DFT results

Within rSCAN, Heusler VNi2Al is found to have a DOS within ~0.2 eV of EF of 0.819 states/eV per atom and a mean Fermi velocity ⟨vF⟩ of 2.493 10⁵ m/s.

Within LDA, CdZnTe2 in P3m1 is found to have a DOS within ~0.2 eV of EF of 0.456 states/eV per atom.

Within HSE06, BaAlIn3 in I4mm (on the lattice of BaMgIn3) is found to have a DOS within ~0.2 eV of EF of 0.274 states/eV per atom.

SrCa3Zn2 in P4/mmm was studied in HSE06, where its DOS within ~0.2 eV of EF equals 0.637 states/eV per atom.

Within rVV10, Hf2TaS2Se4 in P3m1 is found to have a DOS within ~0.2 eV of EF of 0.323 states/eV per atom.

K2ScRuO6 in Amm2 was studied in r²SCAN, where its DOS within ~0.2 eV of EF equals 0.340 states/eV per atom, its spin polarization near the Fermi level equals 94.55 % and its largest local magnetic moment (spin contribution) equals 0.556 Bohr magnetons.

Fe2Ni2Tl in R-3m was studied in PBEsol+SOC, where its DOS within ~0.2 eV of EF equals 1.041 states/eV per atom, its largest local magnetic moment (spin contribution) equals 2.732 Bohr magnetons and its largest orbital moment magnitude on any atom equals 0.060 Bohr magnetons.

Within r²SCAN, FeCo2PdN in P4/mmm is found to have a DOS within ~0.2 eV of EF of 0.569 states/eV per atom, a spin polarization near the Fermi level of -75.04 % and a largest local magnetic moment (spin contribution) of 2.938 Bohr magnetons.